Simulation summary

Cs<sub>2</sub>Cu<sub>2</sub>ZrTe<sub>4</sub> [C2] | r2SCAN | energy relative to the C222 order with 100% unlike pairs 121.6 meV/atom